Computed values

Formula, Symmetry, System, Theory, Remark, Result
InGaZnO4 quenched into the amorphous state at 3 K ps⁻¹, -, "Zn atom (bonded to 4 O; 2.91 Å from the defect) (the lower in shift of 2 such) at an O vacancy holding one H (charge -1; as H on metal; the missing O was bonded to 2 In and 1 Zn; nearest metals Zn at 1.4 Å, Ga at 1.5 Å, In at 2.4 Å, Zn at 2.9 Å and Zn at 3.5 Å)", DFT (r2SCAN), "not checked against measurements; a learned potential made the glass; metals trap two of the electrons, and in HSE06 such forms are almost never as stable as charge +1; without the cell's charged background, about 0.2 eV higher per unit of positive charge; with the core hole its sign may differ", Zn 1s BE shift (initial state only) vs. mean Zn BE of the defect-free film 0.33 eV; initial-state ΔBE(Zn 1s) vs. the same atom without the defect 0.26 eV
SiCl3* → SiCl2* + Cl* on Mo(111), -, -, optB88-vdW//rev-vdW-DF2, not checked against measurements, reaction energy at infinite separation of the adsorbed species -0.73 eV
"oxygen vacancy in amorphous mixed In–Zn oxide, metal ratio In:Zn = 1:5", -, "sample #3, 150 atoms", HISS + transition-state theory with r2SCAN prefactors, a learned potential made the glass; not checked against measurements; the highest saddle's energy is only estimated; corrected for the glass's own relaxation; a lower path may be missing, "diffusion activation energy of the defect (charge state +2, 100–400 °C) 1.50 eV; log10 of the diffusion prefactor in cm²/s (charge +2, 100 to 400 °C) -0.7"
a-HfO2 functionalized with OH at 6.7 groups/nm², -, "surface Hf atom (bonded to 5 O, and to O of the adsorbate; 2.4 Å below the adsorbate-free surface's top heavy atom) beside reacted HCHO (turned into CH3O2 (with OH from the slab, on Hf)), 0.84 nm⁻² coverage", r2SCAN on r2SCAN+rVV10 geometries, "one small patch, and a learned potential made the glass; other products may be lower", Bader atomic charge q(Hf) in the electronic ground state 2.65 e; Bader charge of Hf with the core hole (hole charge included) 2.81 e
C-type Y2O3, -, "oxygen vacancy defect, charge 0, atom: O with 4 Y at 2.25 to 2.34 Å, 4.6 Å from the defect", HSE06 ΔSCF on r2SCAN geometries, such values missed their lab check, O 1s BE shift vs. pristine crystal 0.03 eV
bixbyite In2O3, Ia-3, "S on O's site, neutral", HSE06 (partly with r2SCAN force constants) + T-matrix and Boltzmann transport, the same calculation in r2SCAN missed its lab check, defect concentration at which κ_latt(300 K) is 10% below its defect-free value 1.1e+20 cm⁻³
reaction Ni(CH2CHCH2)2* + H* → Ni(CH2CHCH2)* + CH3CHCH2* on the Ni(111) surface, -, -, r2SCAN+rVV10//rev-vdW-DF2, "the same calculation in rev-vdW-DF2 missed its lab check; the saddle is only one stage's, and another may be higher; DFT didn't follow the whole path", activation energy relative to the separately adsorbed reactants 1.10 eV
NH3-assisted hydrolysis of the Ga–P bond in the GaP cluster model Ga(OH)2(H2O)-PH2 in aqueous solution, -, "reactants plus 3 explicit H2O, etchant conc. 1 M, hydrolysis route", ωB97M-V/C-PCM//B3LYP-D4, "this method missed its lab check; in ωB97M-V/SMD it lies below a neighboring minimum, so is no barrier from that side; includes the metal's uptake of water; the metal may hold too few waters", free energy of the second transition state (Ga–P bond breaking and hydrogen transfer) with respect to the isolated reactants at 25 °C -3.9 kJ/mol
formation of cyclo[C(CH3)CH2CH2CH2CH2]* and H* from cyclo[CH(CH3)CH2CH2CH2CH2]* on the Pt(111) facet, -, -, RPBE//rev-vdW-DF2, "the reactant is unbound in this method, so this means little", activation barrier relative to the adsorbed reactant 1.17 eV
"monoclinic ZrO2(-111), hydroxylated (4.5 bridging OH per nm²)", -, "reaction Ru(tmm)(CO)3 → Ru(tmm)(CO)2* + CO (Ru(tmm)(CO)3 = tricarbonyl(trimethylenemethane)ruthenium) at a full inhibitor layer of aniline (bound by aniline + OH* → C6H6N* + H2O; 2.3 per nm²), less one molecule per cell,, 1.33 nm² supercell", HSE06-D3(BJ)//r2SCAN+rVV10, not checked against measurements; an unconfirmed saddle, "ΔE‡ relative to the separated reactants 0.75 eV; activation energy E_a referenced to the adsorbed state 1.85 eV; ΔE_TS, inhibited minus uninhibited surface, each at its best site 0.04 eV"
interstitial O in amorphous In-Ga-Zn oxide (In:Ga:Zn = 2:1:1), -, "at a site where it rests at charge 0 as a peroxide ion, with O bonded to In at 2.25 Å, In at 2.38 Å, In at 2.43 Å, and O bonded to In at 2.27 Å, Ga at 2.34 Å, In at 2.47 Å", HISS, "a learned potential made the glass; not checked against measurements, and a related check on crystals missed; one site in one model; includes a lasting rearrangement of the glass", E_c − ε(0/2−) 1.26 eV; ε(0/2−) − E_v 1.99 eV
IrAl, Pm-3m, "substitutional Mo on the Ir sublattice at an anti-phase boundary on (110), shift vector 1/2[1-11], laterally offset from the ideal fault structure", RPBE on r2SCAN geometries, not checked against measurements; the reference site may not be converged; the guest's magnetic state differs between sites, segregation energy at the site closest to the fault plane (negative = bound) 0.500 eV
the aqueous cleavage of the Ti-O bond of Ti(OH)3-OSi(OH)3 (a cluster model of a silicate of Ti) by HF2⁻, -, "3 further explicit waters, etchant at 1 mol/L, an alternative to the lowest path found, a path on which the metal first binds the new group", LC-ωPBE-D3(BJ)/SMD//B3LYP-D4, "this method missed its lab check; the metal has fewer neighbors than in many solids, so may react far more easily than its film; the metal may hold too few waters; ωB97M-V's barriers on metals are below measured ones; forms with a further bridge, which can be much lower, were left out", largest free energy barrier at 25 °C measured from the reactants or any preceding minimum 55.1 kJ/mol
"Ti-substituted Pca2₁ ZrO2, 6.25% of cation sites", -, "stress-free, one Zr30Ti2O64 SQS, homogeneous ferroelectric reversal, oxygen shifting across the cation planes via the Pbcm phase", DFT (LDA), the same calculation in r2SCAN+rVV10 missed its lab check; real films switch at far lower fields, "intrinsic coercive field from the maximum slope of the switching path, forward 13.7 MV/cm; homogeneous-switching coercive field from the path's steepest slope, backward 13.7 MV/cm"
Ruddlesden-Popper Ca2HfO4, -, "(001) film at +2% biaxial strain, space group Pbca, the ideal Ruddlesden-Popper cell's axes a ≤ b", DFT-PBEsol, the same calculation in r2SCAN+rVV10 missed its lab check; r2SCAN+rVV10 missed a lab check of how strain shifts anatase's soft mode, a-axis soft-mode frequency 198 1/cm; soft TO mode frequency for E ∥ b 198 1/cm; soft-mode frequency (E ∥ c) 175 1/cm; relative weight of the soft mode in the phonon part of the permittivity (E ∥ a) 0.11; Δε_soft/ε_ion along b 0.11; soft-mode fraction of the ionic dielectric constant along c 0.22
"chlorine interstitial defect in a-In-Ga-O, In/Ga = 1/5", -, "mean over sites, E_F = E_c, versus ½Cl2", HISS, a learned potential made the glass; not checked against measurements, "E_form, charge state -1 -1.26 eV"
"ZrO2:Mg (Pca2₁, 3.12% cation-site substitution, 1.56% of O sites vacant for charge balance)", -, "(111) film, +1% biaxial strain, Zr31MgO63 SQS cell, homogeneous polarization switching via Pbcm with O crossing the cation planes", r2SCAN+rVV10, -, average anion displacement relative to the cations 0.732 angstrom; average effective charge carried by an anion during switching -2.00 e
amorphous indium-zinc oxide (1:3 In:Zn), -, "O atom (bonded to 4 Zn; 3.17 Å from the defect) at an O vacancy (charge +2; the missing O was bonded to 1 In and 3 Zn; nearest metals In at 2.1 Å, Zn at 2.3 Å, Zn at 2.7 Å, Zn at 3.1 Å and Zn at 3.2 Å)", HSE06 on r2SCAN geometries, "such values missed their lab check; a learned potential made the glass; the sign means little, as η is near 1", ¹⁷O quadrupolar coupling constant C_Q -2.45 MHz
CH3C(CH2)NC(CH3)N adsorbed on the Al/Ni-terminated NiAl(110) surface, -, -, r2SCAN+rVV10//rev-vdW-DF2, the same calculation in rev-vdW-DF2 missed its lab check, "formation energy relative to CH4(g), NH3(g) and H2(g) 5.47 eV"
reaction Al(C2H5)(Cp)* → Al(Cp)* + C2H5* on Al-terminated Al3Ti(110), -, -, harmonic transition-state theory on r2SCAN+rVV10//rev-vdW-DF2, the same calculation in rev-vdW-DF2 missed its lab check on barriers; the saddle has no imaginary mode on a rigid slab, "log10(k_1/s⁻¹), forward step, T = 200 °C 12.0; log10(k_1/s⁻¹), forward step, T = 300 °C 12.0; log10(k_1/s⁻¹), forward step, T = 400 °C 12.1; common logarithm of the rate constant of the back reaction in s⁻¹ per site, at 300 °C and unit coverages 10.9"
gas-phase dissociative ionization e⁻ + Hdmamp → CH2NMe2 + (CH3)2COH⁺ + 2 e⁻, -, parent molecule: 1-dimethylamino-2-methyl-2-propanol, PBE0-D3(BJ)//ωB97X-D3(BJ), -, 0 K thermochemical limit for the reaction 9.17 eV
NbSi2, P6_222, oxygen at an interstitial site, DFT (r2SCAN), not checked against measurements, ΔE_f relative to the most stable O site (Nb-rich limit set by E_f = 0 for a native defect) 0.42 eV; ΔE_f relative to the most stable O site (Si-rich limit set by E_f = 0 for a native defect) 1.39 eV; ΔE_f relative to the most stable O site (midpoint chemical potentials) 0.00 eV
rutile-phase TiO2 containing 2 In and 1 Mo in place of Ti atoms per 8 formula units, -, "lowest-energy configuration found, zero stress, space group Imm2, ideal rutile axes a ≤ b", r2SCAN+rVV10, "this method missed its lab check; the cell is polar, so this may be a frozen ferroelectric's response; undoped rutile TiO2 comes out much too soft", a-axis soft-mode frequency 84 1/cm; soft TO mode frequency for E ∥ b 84 1/cm; soft-mode frequency (E ∥ c) 78 1/cm; relative weight of the soft mode in the phonon part of the permittivity (E ∥ a) 0.38; Δε_soft/ε_ion along b 0.38; soft-mode fraction of the ionic dielectric constant along c 0.25
alpha-Al2O3, R-3c, "interstitial calcium (Ca_i) diffusion, path: the lowest for long-range travel, charge +2", hybrid DFT (HSE06), not checked against measurements, "lowest principal value of the elastic dipole difference, saddle point minus orientation-averaged ground state (positive = expansive) -11.4 eV; middle eigenvalue of ΔP = P_saddle − ⟨P_ground state⟩, with ⟨ ⟩ the average over orientations (positive for lattice expansion) -1.4 eV; maximum eigenvalue of the elastic dipole difference P_saddle − ⟨P_gs⟩, with ⟨ ⟩ the average over orientations (positive = expansive) 44.0 eV"
Ruddlesden-Popper Ca2ZrO4, -, "(001) film at 0% biaxial strain, space group Pbca, the ideal Ruddlesden-Popper cell's axes a ≤ b, single domain at 0 K and fixed strain", DFT-PBEsol, not checked against measurements, out-of-plane ε_r between E = −1 and +1 MV/cm 15.4; out-of-plane induced polarization at 1 MV/cm 1.27 μC cm⁻²; energy density ∫E dP on charging to 1 MV/cm along the surface normal 0.63 J/cm³
isolated neutral C–Fe diatomic system, -, "lowest electronic state found, unrestricted calculation", scalar-relativistic r2SCAN, "spin-contaminated, so the true ground state's may differ", net number of unpaired spins at a separation of 0.6 Å 0.00
bare W(110), -, "full inhibitor layer of hexamethyldisilazane (bound by SiMe3(NHSiMe3) → Si2C6H18N* + ½ H2), 1.48 nm² cell, 2.0 molecules per nm²", optB88-vdW//r2SCAN+rVV10, r2SCAN+rVV10 missed its lab check on layers' densities and losses; a molecule has in effect broken; other bonds change too, reaction energy of putting back the most weakly held molecule -1.20 eV
"aqueous conversion of [MoO2(C6H4O2)(OH)(H2O)]⁻ (distorted octahedral, singlet, ligand bound by 2 phenolic O) to [MoO2(C6H4O2)(OH)]⁻ (square pyramidal, singlet, ligand bound by 2 phenolic O)", -, "balanced by liquid water; ligand, in any protonation state: catecholate", PBE0-D3(BJ)/SMD//B3LYP-D4 with no outer waters, not checked against measurements, "standard Gibbs energy change (ΔG°, 25 °C) -13.4 kJ/mol"
"lanthanum–gallium co-doped tetragonal ZrO2 (P42/nmc), on 6.25% and 6.25% of cation sites respectively, with 3.12% of O sites vacant as compensation", -, "cell and ions relaxed to zero stress, single Zr28La2Ga2O62 SQS cell", r2SCAN+rVV10, not checked against measurements, smallest pseudocubic lattice constant 5.114 angstrom; intermediate pseudocubic lattice parameter 5.165 angstrom; largest pseudocubic lattice parameter 5.166 angstrom
CH2C(CH)O(ads) on Cu(111), -, -, rev-vdW-DF2, this method missed its lab check, "formation energy relative to CH4(g), H2O(g) and H2(g) 4.87 eV"
the gas-phase dissociative ionization e⁻ + AgCl(NH3) → AgCl⁺ + NH3 + 2 e⁻, -, -, ωB97M-V//ωB97X-D3(BJ), not checked against measurements, 0 K thermochemical limit for the reaction 11.05 eV
gas-phase dissociative electron attachment e⁻ + Nb(OEt)4 → Nb(OEt)3 + OEt⁻, -, -, r2SCAN-D4//ωB97X-D3(BJ), not checked against measurements, 0 K thermochemical limit for the reaction 2.44 eV